Calculated properties

formula	system	method	remark	infrared intensity per cell for polarization perpendicular to the surface [km/mol]
hydroxylated α-cristobalite SiO2(101) (single silanols, 4.9 OH/nm²)	band of the bend of OH bonded to Si (mixed with the Si-O stretch of OH bonded to Si; motion of the slab's own bonds; the higher in wavenumber of 2 such; one mode per cell) at the reacting site after the step O-H* + MoOCl4 → O-MoOCl3* + HCl, simulation cell of 1.6 nm²	r²SCAN+rVV10	not checked against measurements; the product may have lower forms	3.6
amorphous InGaZnO4 with a surface OH density of 6.9 nm⁻²	band of the skeletal bend at N bonded to two C and Si (mixed with the skeletal bend at SiH2 bonded to N and O; N-Si stretch of SiH2 bonded to N and O; the 2nd highest in wavenumber of 3 such; one mode per cell) at the reacting site before the step O-SiH2(NEt2)* + H2O → O-SiH2(OH)* + HNEt2 (earlier: SiH2(NEt2)2 binds at O-H and loses NEt2 as HNEt2), simulation cell of 1.2 nm²	PBEsol	not checked against measurements; one small patch, and a learned potential made the glass	0.1